First-principles data

r2SCAN meta-GGA gives Rb substituting for Ba (site 2 of 3) in Ba5Hf4S13 (space group I4/mmm) (1 in 10) a ΔE_sub of 3.26 eV.